Computed values

1. TiHfS4 (Cmmm), (010) surface, 4.2 Å film: PBEsol surface formation energy 0.8 J m⁻²
2. TiTaGe2 (Amm2), (010) surface, 4.5 Å film: PET-OMat-S (machine-learned potential) (remark: doubtful) surface formation energy 1.4 J m⁻²
3. BiSnSbTe4 (R3m), two-dimensional (2D) nanosheet, 1 layer: LDA (remark: doubtful: it includes the strain energy of another functional's geometry) enthalpy of formation -0.1 eV/atom
4. germanium dioxide (I41/amd), (001) surface, 4.6 Å film: PET-OMAD-S (machine-learned potential) surface formation energy 1.8 J m⁻²
5. ZrHfS4 (C2/m), two-dimensional (2D) nanosheet, 2 layers: r²SCAN+rVV10 ionization potential (IP) 6.7 eV
6. HfTi2N3 (P-3m1), neutral Hf-on-Ti antisite, 24-atom cell: PBE average outward movement of the atoms coordinating the defect site 0.030 Å, greatest distance moved by any host atom 0.053 Å
7. B2Si13Sn15 (P1), middle pair: PBEsol (remark: doubtful) calculated maximum gap around the Fermi energy 0.319 eV
8. Mo2WTa2 (I4mm): EAM (force field) G_Hill 100.2 GPa, isotropic Young's modulus in the Voigt–Reuss–Hill (VRH) scheme 262.8 GPa, c11 347.8 GPa, c12 174.8 GPa, c13 174.1 GPa, c33 356.5 GPa
9. titanium dioxide (C2), Cl replacing O (site 3 of 5), 1 in 16: PBEsol total magnetization of the cell 1 μB, max. atomic spin moment ms 0.230 μB
10. PbSbAsO6 (P312), (11-20) surface, 5.1 Å film: PBEsol ionization potential (IP) 6.7 eV
11. NbMn2Al (Fm-3m), (110) surface, 8.5 Å film: PBE density of states within about 0.2 eV of the Fermi energy 0.915 states/eV per atom, spin polarisation in the vicinity of the Fermi level -26.69 %, max. atomic spin moment ms 2.523 μB
12. Zr2Se3S (Cm), two-dimensional (2D) nanosheet, 2 layers: r2SCAN (remark: doubtful) EA 5.3 eV